First-principles data

TPSS run on t-HfO2 (remark: doubtful: it includes the strain energy of another functional's geometry) finished: energy relative to the Pca21 structure = 26.20 meV/atom